Rb3Mg2Cl7 [I4/mmm]
functional: r2SCAN+rVV10
energy above hull (E_hull): 0.0 meV atom⁻¹
crystal binding energy relative to isolated atoms: 3.59 eV/atom
D_calc: 2.87 g/cc

GeAs2Te4 [R-3m, no. 166]
functional: r2SCAN+rVV10
modulus of rigidity: 28.1 GPa
Young modulus: 68.3 GPa
Poisson's ratio: 0.22
D_calc: 6.32 g/cc
K: 36.8 GPa
AU: 1.7
experiment: density 6.26 g/cm³ (trigonal, X-ray density)